First-principles data

When antipolar orthorhombic (Pbca) ZrO2 with Zn on 3.12% of the cation sites and W on 3.12% of the cation sites (stress-free, one quasi-random Zr30ZnWO64 cell) is calculated with r²SCAN+rVV10, the mean Bader charge of Zn is 1.42 e, the mean Bader charge of Zr is 2.69 e, the mean Bader charge of W is 3.14 e and the mean Bader charge of O is -1.33 e. When a regular Si-Si bond with added N near the interface of SiO2 on Si0.5Ge0.5(001) strained to Si (1.6 Å into the Si0.5Ge0.5 from interface 1) is calculated with r2SCAN (remark: one site in one model; the defect moves or rebonds away from this site; not checked against measurements), the binding energy (positive if bound) relative to a free N atom (charge +1 before and after) is 7.95 eV, the binding energy (positive if bound) relative to a free N atom (Fermi level at the VBM of Si0.5Ge0.5) is 6.39 eV and the binding energy (positive if bound) relative to a free N atom (Fermi level at mid-gap of Si0.5Ge0.5) is 6.18 eV.